A substitutional Ta impurity in cubic copper (Cu) (#225) (108-atom host supercell) was studied in r2SCAN (remark: the lone B has another site of nearly the same energy), where its Bader charge on Ta equals 1.16 e, its shortest tantalum-copper distance equals 2.59 angstrom, its off-center displacement of Ta equals 0.00 angstrom, its coordination number of Ta equals 12, its relaxation volume ΔV_rel equals 7.9 Å^3 and its isotropic part of the elastic dipole tensor equals 8.1 eV.
one Ta atom on a free-standing octahedral (1T) ZrS2 monolayer missing one S atom from its upper face (deposited from above, final relaxed position) was studied in r²SCAN+rVV10, where its Bader charge on the Ta atom equals 0.53 e, its m_Hirshfeld(Ta) equals 0.58 Bohr magnetons, its total magnetisation equals 1 Bohr magnetons, its distance of closest approach between Ta and S atoms equals 2.36 angstrom and its distance of closest approach between Ta and Zr atoms equals 2.90 angstrom.
Within r²SCAN on r²SCAN+rVV10 geometries, a surface Ta atom (bonded to 3 N, and to 2 O of the adsorbate; 0.2 Å above the adsorbate-free surface's top heavy atom) beside reacted O3 (split into 3 × O (on Ta)) on distorted, bare (100) slab of cubic TaN (surface coverage 0.65 nm⁻²) (remark: the thin slab distorts; the surface is metastable, as it has a lower form; other products may be lower) is found to have a ground-state Bader charge of Ta of 2.40 e and a final-state Bader charge of Ta, including the core-hole charge of 1.97 e.
A Ta atom (in C8H24N4Ta; bonded to 4 N, and to O of the surface) of reacted Ta(NMe2)5 (split into C8H24N4Ta (on O) and C2H6N (on Si)) on dried a-SiO2 with strained, exposed Si atoms and 1.4 free OH groups per nm² (surface coverage 0.69 nm⁻²) was studied in r²SCAN on r²SCAN+rVV10 geometries (remark: one small patch, and a learned potential made the glass; the surface is metastable, as it has a lower form; other products may be lower), where its ground-state Bader charge of Ta equals 2.59 e, its final-state Bader charge of Ta, including the core-hole charge equals 2.32 e and its Bader electrons gained by the adsorbate upon core-hole creation (overestimates the charge transfer) equals 0.19.
Ta replacing Sc in cubic scandium trialuminide (Al3Sc) (#221) was studied in r2SCAN, where its Bader charge on Ta equals -0.63 e, its local magnetic moment on Ta equals 0.0 Bohr magnetons, its relaxation volume ΔV_rel equals -7.6 Å^3 and its shortest tantalum-aluminum distance equals 2.86 angstrom.
Within r2SCAN, substitutional tantalum on an titanium site in a-Ti42Si8N50 (averaged over sites) (remark: a learned potential made the glass) is found to have a Bader charge on the Ta atom of 1.94 e, a Ta Bader volume of 12.4 Å^3, a magnetic moment of Ta of 0.0 Bohr magnetons and a nearest-neighbour distance from Ta of 2.04 angstrom.
Within r²SCAN+rVV10, one Ta atom on free-standing monolayer 1H-WS2 with one S vacancy in the upper face (where it lands from above) is found to have a Bader charge on the Ta atom of 0.91 e, a m_Hirshfeld(Ta) of 0.77 Bohr magnetons, a total magnetisation of 1 Bohr magnetons, a distance of closest approach between Ta and W atoms of 2.60 angstrom and a distance of closest approach between Ta and S atoms of 2.67 angstrom.
Ta on Al's site in TiAl3 (I4/mmm) (the lowest of the inequivalent sites) was studied in r2SCAN, where its Bader charge on Ta equals -0.57 e, its local magnetic moment on Ta equals 0.0 Bohr magnetons, its relaxation volume ΔV_rel equals 3.2 Å^3, its shortest tantalum-titanium distance equals 2.77 angstrom and its shortest tantalum-aluminum distance equals 2.87 angstrom.
Within r2SCAN, Ta on Ag's site at the intrinsic stacking fault on (111) in cubic silver (Ag) (#225) is found to have a Q_Bader(Ta), site nearest the fault plane of 1.19 e, a d_min(Ta–X) at the site nearest the fault plane, X = any neighboring atom of 2.886 angstrom, a Bader charge on Ta in the bulk-like region far from the fault of 1.19 e, a dNN(Ta) far from the fault of 2.887 angstrom and a relaxation volume far from the fault of 0.0 Å^3.
Within r²SCAN on r²SCAN+rVV10 geometries, a surface Ta atom (bonded to 10 Ta, and to O of the adsorbate; level with the adsorbate-free surface's top heavy atom; one of 2 alike) beside reacted EtOH (split into C2H5O (on Ta) and H (on Ta)) on clean Ta(110) (surface coverage 0.81 nm⁻²) (remark: other products may be lower) is found to have a ground-state Bader charge of Ta of 0.16 e, a final-state Bader charge of Ta, including the core-hole charge of -0.53 e and a full span of initial-state Ta 4f7/2 XPS shifts within the set of like atoms (highest − lowest) of 0.18 eV.
Ta replacing Al in tetragonal copper dialuminide (CuAl2) (#140) was studied in r2SCAN, where its Bader charge on Ta equals 0.10 e, its local magnetic moment on Ta equals 0.0 Bohr magnetons, its relaxation volume ΔV_rel equals 1.3 Å^3, its shortest tantalum-aluminum distance equals 2.66 angstrom and its shortest tantalum-copper distance equals 2.70 angstrom.
one Ta atom on unsupported monolayer h-BN with a hole formed by removing one N and its three neighbours, its 6 rim atoms replaced with O (at its final position after adsorption) was studied in r²SCAN+rVV10, where its Bader charge on the Ta atom equals 0.61 e, its m_Hirshfeld(Ta) equals 2.69 Bohr magnetons, its total magnetisation equals 3 Bohr magnetons, its distance of closest approach between Ta and O atoms equals 2.18 angstrom and its distance of closest approach between Ta and B atoms equals 2.30 angstrom.